Calculated properties

Ag2Mn2TiSe6 (P-31m) | hybrid DFT (HSE06) | net magnetization 0.73 μB/atom
Au2GeSe3 (Cmc2_1) | DFT (PBEsol) | volume 25.3 Å³/atom
Ti2NbCrC3 (Cm), with the lattice vectors of Ti2TaNbC3 | TM | density of electronic states g(E) within roughly 0.2 eV on either side of the Fermi level 0.381 states/eV per atom | near-EF spin polarization 2.45 % | largest single-site spin moment (m_max) 1.485 Bohr magnetons
FeCo4AgGa2 (P4/mmm) | DFT (PBEsol) | volume 11.8 Å³/atom
C4H4N2O3 (P-1), 6 GPa | MGGAC | computed direct gap Eg,dir 3.001 eV
Ti3Ni (Pm-3n) | DFT (PBEsol) | volume 14.5 Å³/atom
SbOCl (P4/nmm) | mTASK | computed direct gap Eg,dir 4.153 eV
WMoSSe2Te (P3m1), -2% biaxial strain in the (0001) plane | PET-MAD-S 1.6+D3(BJ) (machine-learned potential) | volume 20.4 Å³/atom